Simulation summary

r²SCAN run on CaSc5Al3 (P63/mcm, no. 193) finished: volume = 22 Å3/atom
r2SCAN+U run on Mn4SiO7 (P63, no. 173) finished: bulk-to-shear modulus ratio = 2.35, longitudinal sound velocity = 6.79 km s⁻¹, shear-wave speed cs = 3.54 km s⁻¹, Debye-averaged speed of sound = 3.96 km s⁻¹, θD = 525 K, minimum lattice thermal conductivity κ_min = 1.5 W m⁻¹ K⁻¹
r²SCAN run on NaIrPbH6 (F-43m, no. 216) finished: average electron effective mass = 0.50 m₀
r²SCAN run on WMoNiB2 (Imm2) finished: E_form = -0.5 eV/atom
r²SCAN run on CaRuRhB2 (I-4m2, no. 119) finished: real part of the relative permittivity at 633 nm = 9.7, ε″(633 nm) = 12
r²SCAN run on CrMnFeGe (F-43m) (remark: metallic, and in good metals electrons carry most of the heat) finished: bulk-to-shear modulus ratio = 2.11, longitudinal sound velocity = 5.35 km s⁻¹, shear-wave speed cs = 2.88 km s⁻¹, Debye-averaged speed of sound = 3.22 km s⁻¹, θD = 411 K, minimum lattice thermal conductivity κ_min = 1.1 W m⁻¹ K⁻¹
r2SCAN+U+rVV10 shifted to the HSE06 gap run on HgTiVI6 (P312) finished: calculated absorption edge offset above Eg = 0.44 eV, photon energy hν at the 10 per micron onset of direct absorption = 1.12 eV, direct absorption coefficient at 589 nm = 12 per μm, ideal PCE at 0.5 μm absorber thickness (direct transitions only) = 13.8 %
r2SCAN with spin–orbit coupling run on C14H16N2O2S (P-1, no. 2) finished: spin-orbit-induced spin splitting in the valence band = 0.00 meV, spin-splitting parameter α of the valence band = 0.00 eV Å, magnitude of the conduction-band spin splitting = 0.00 meV, conduction-band spin-splitting constant α = 0.00 eV Å